DFT results

B at the Σ5 (001) twist grain boundary in bcc Mo, 1.01 solute atoms per nm² | GGA-PBEsol (remark: the same calculation in r2SCAN missed its lab check) | minimum segregation energy over all sites, relative to the most stable bulk Mo site (negative if bound): -3.36 eV